the aqueous equilibrium [Cr(H₂O)₆]³⁺ + C₂H₄O₇P₂⁴⁻ ⇌ [Cr(C₂H₅O₇P₂)(OH)(H₂O)₃]⁻ + 2 H₂O (ligand, in any protonation state: 1-hydroxyethane-1,1-diphosphonate) was studied in PBE0-D3(BJ)/SMD//B3LYP-D4 with no outer waters (remark: the same calculation in ωB97M-V/SMD missed its lab check; the method's mean absolute error on like measurements is 10.0 log units), where its lg K for complex formation at 25 °C equals 55.0.

the reaction [Fe(H₂O)₆]³⁺ + C₉H₆NO⁻ ⇌ [Fe(C₉H₆NO)(H₂O)₄]²⁺ + 2 H₂O in aqueous solution (ligand, in any protonation state: 8-hydroxyquinolinate) was studied in PBE0-D3(BJ)/SMD//B3LYP-D4 with 12 explicit outer waters (remark: the same calculation in ωB97M-V/SMD missed its lab check; the method's mean absolute error on like measurements is 3.3 log units; a ligand is largely a radical, so the oxidation state is only formal), where its lg K for complex formation at 25 °C equals 14.1.

the aqueous complexation reaction [Ce(H₂O)₈]³⁺ + C₆H₈N₃O₂⁻ = [Ce(C₆H₈N₃O₂)(H₂O)₇]²⁺ + H₂O (ligand, in any protonation state: L-histidinate) was studied in r²SCAN-D4/SMD//B3LYP-D4 with 12 explicit outer waters (remark: the same calculation in ωB97M-V/SMD missed its lab check; the method's mean absolute error on like measurements is 2.9 log units; Ce's f orbital was held fixed, which can move it by several kJ/mol), where its lg K for complex formation at 25 °C equals 4.5.

the displacement of 2 H₂O from [Cu(H₂O)₆]²⁺(aq) by C₆H₅O₃⁻(aq) to form [Cu(C₆H₅O₃)(H₂O)₄]⁺(aq) (ligand, in any protonation state: maltolate) was studied in LC-ωPBE-D3(BJ)/SMD//B3LYP-D4 with no outer waters (remark: the same calculation in ωB97M-V/SMD missed its lab check; the method's mean absolute error on like measurements is 10.4 log units), where its lg K for complex formation at 25 °C equals 21.2.

Within ωB97M-V/SMD//B3LYP-D4 with 12 explicit outer waters, the reaction [Cr(H₂O)₆]³⁺ + Br⁻ ⇌ [CrBr(H₂O)₅]²⁺ + H₂O in aqueous solution (remark: this method missed its lab check; the method's mean absolute error on like measurements is 2.5 log units) is found to have a lg K for complex formation at 25 °C of -2.9 and a ΔG° of reaction at 25 °C of 16.7 kJ mol⁻¹.

the displacement of one H₂O from aqueous [V(H₂O)₆]³⁺ by HPO₄²⁻ to form [V(H₂PO₄)(OH)(H₂O)₄]⁺ (ligand, in any protonation state: phosphate) was studied in ωB97M-V/SMD//B3LYP-D4 with no outer waters (remark: this method missed its lab check; the method's mean absolute error on like measurements is 9.3 log units), where its lg K for complex formation at 25 °C equals 26.1 and its ΔG° of reaction at 25 °C equals -149.2 kJ mol⁻¹.

the reaction of aqueous Cu(C₂H₃O₂)₂(H₂O)₃ with C₂H₃O₂⁻ to form Cu(C₂H₃O₂)₃(H₂O)₂⁻ and H₂O (ligand, in any protonation state: acetate) was studied in r²SCAN-D4/SMD//B3LYP-D4 with 12 explicit outer waters (remark: the same calculation in ωB97M-V/SMD missed its lab check; the method's mean absolute error on like measurements is 2.9 log units), where its lg K for complex formation at 25 °C equals 2.0.

the complexation equilibrium [Hg(C₂H₅NO₂)(OH)(H₂O)]⁺ + C₂H₄NO₂⁻ ⇄ [Hg(C₂H₄NO₂)₂] + 2 H₂O in water (ligand, in any protonation state: glycinate) was studied in r²SCAN-D4/SMD//B3LYP-D4 with 12 explicit outer waters (remark: the same calculation in ωB97M-V/SMD missed its lab check; the method's mean absolute error on like measurements is 2.9 log units), where its lg K for complex formation at 25 °C equals 8.8.

Within DLPNO-CCSD(T)/CBS//B3LYP-D4 plus ωB97M-V/SMD solvation with no outer waters, the complexation equilibrium [Sn(CH₃N₅)(OH)(H₂O)₂]⁺ + CH₂N₅⁻ ⇄ [Sn(CH₂N₅)(CH₃N₅)(OH)] + 2 H₂O in water (ligand, in any protonation state: 5-aminotetrazolate) (remark: the same calculation in ωB97M-V/SMD missed its lab check; the method's mean absolute error on like measurements is 9.5 log units) is found to have a lg K for complex formation at 25 °C of 6.7.

Within ωB97M-V/SMD//B3LYP-D4 with 12 explicit outer waters plus a DLPNO-CCSD(T) correction found without them, the anation of aqueous [Pt(H₂O)₄]²⁺ by I⁻ yielding [PtI(H₂O)₃]⁺ + H₂O (remark: the same calculation in ωB97M-V/SMD missed its lab check; the method's mean absolute error on like measurements is 2.3 log units) is found to have a lg K for complex formation at 25 °C of 9.5.

Within r²SCAN-D4/SMD//B3LYP-D4 with no outer waters, the aqueous equilibrium [Ge(H2O)4]²⁺ + C6H5O7³⁻ ⇌ [Ge(C6H5O7)]⁻ + 4 H2O (ligand, in any protonation state: citrate) (remark: the same calculation in ωB97M-V/SMD missed its lab check; the method's mean absolute error on like measurements is 10.1 log units) is found to have a lg K for complex formation at 25 °C of 43.6.

[VO(H₂O)₅]²⁺ + H₂PO₄⁻ = [VO(H₂PO₄)(H₂O)₄]⁺ + H₂O (aqueous) (ligand, in any protonation state: phosphate) was studied in PBE0-D3(BJ)/SMD//B3LYP-D4 with 12 explicit outer waters (remark: the same calculation in ωB97M-V/SMD missed its lab check; the method's mean absolute error on like measurements is 3.3 log units; a structure keeps a stray imaginary mode), where its lg K for complex formation at 25 °C equals 3.4.